Calculated properties

Compound & System & Theory & Remark & Result \\
\hline
non-crystalline In-Zn oxide of metal composition In:Zn = 1:3 & O atom (bonded to 2 In and 2 Zn; 2.75 Å from the defect) at an O vacancy holding one H (charge +1; as H on metal; the missing O was bonded to 2 In and 1 Zn; nearest metals Zn at 1.8 Å, In at 2.1 Å, Zn at 2.7 Å, In at 2.7 Å and Zn at 2.9 Å) & HSE06 on r²SCAN geometries & such values missed their lab check; a learned potential made the glass; includes a lasting rearrangement of the glass; the sign means little, as η is near 1 & ¹⁷O quadrupole coupling C_Q (eQV_zz/h) 1.25 MHz \\
InGaZnO4 with an amorphous structure & O atom (bonded to 2 In, 1 Ga and 1 Zn at 1.96 to 2.40 Å), defect-free, melt-quenched sample 6 & r2SCAN meta-GGA & such values missed their lab check; a learned potential made the glass & ¹⁷O quadrupole coupling C_Q (eQV_zz/h) 2.86 MHz; EFG asymmetry parameter η 0.23 \\
amorphous 1:3:2 indium-gallium-zinc oxide & O atom (bonded to 1 In, 1 Ga and 1 Zn; 3.36 Å from the defect) at interstitial H (charge -1; as H on metal; nearest metals Ga at 1.6 Å, Zn at 2.0 Å, Ga at 2.6 Å, Ga at 2.9 Å and Ga at 3.0 Å) & LAK on r²SCAN geometries & such values missed their lab check; a learned potential made the glass; usually not the lowest form at this charge & ¹⁷O quadrupole coupling C_Q (eQV_zz/h) 4.35 MHz \\
amorphous 4:2:3 indium-gallium-zinc oxide & O atom (bonded to 2 In and 1 Zn at 1.89 to 2.09 Å), defect-free, melt-quenched sample 2 & HSE06 on r²SCAN geometries & such values missed their lab check; a learned potential made the glass & ¹⁷O quadrupole coupling C_Q (eQV_zz/h) 4.34 MHz \\
non-crystalline In-Ga oxide of metal composition In:Ga = 3:1 & O atom (bonded to 4 In at 2.10 to 2.31 Å) (the higher in coupling of 2 such), defect-free, melt-quenched sample 4 & LAK on r²SCAN geometries & such values missed their lab check; a learned potential made the glass & ¹⁷O quadrupole coupling C_Q (eQV_zz/h) -1.81 MHz \\
amorphous In-Ga-Zn oxide (In:Ga:Zn = 3:1:1) & O atom (bonded to 2 In and 1 Zn; 3.64 Å from the defect) at interstitial H (charge +1; as a hydroxyl; nearest metals In at 2.6 Å, In at 2.7 Å, Zn at 2.9 Å, In at 2.9 Å and In at 3.1 Å) & HSE06 on r²SCAN geometries & such values missed their lab check; a learned potential made the glass & ¹⁷O quadrupole coupling C_Q (eQV_zz/h) 5.01 MHz \\
amorphous 2:1:1 indium-gallium-zinc oxide & O atom (bonded to 3 In and 1 Ga at 1.93 to 2.44 Å), defect-free, melt-quenched sample 4 & LAK on r²SCAN geometries & such values missed their lab check; a learned potential made the glass & ¹⁷O quadrupole coupling C_Q (eQV_zz/h) -1.71 MHz \\
amorphous In-Ga oxide (In:Ga = 2:1) & O atom (bonded to 2 In and 2 Ga at 1.80 to 2.30 Å), defect-free, quenched sample 1 & r²SCAN with semicore states & such values missed their lab check; a learned potential made the glass; the sign means little, as η is near 1 & ¹⁷O quadrupole coupling C_Q (eQV_zz/h) 2.14 MHz \\
non-crystalline In-Zn oxide of metal composition In:Zn = 2:1 & O atom (bonded to 3 In; 3.36 Å from the defect) at interstitial H (charge -1; as H on metal; nearest metals Zn at 1.6 Å, In at 2.1 Å, In at 3.1 Å, In at 3.6 Å and Zn at 3.6 Å) & HSE06 on r²SCAN geometries & such values missed their lab check; a learned potential made the glass; usually not the lowest form at this charge & ¹⁷O quadrupole coupling C_Q (eQV_zz/h) 5.29 MHz \\